Simulation summary

* Cd4PTe2Br (Pmm2): PET-OMat-S+D3(BJ) (machine-learned potential) bulk modulus 32 GPa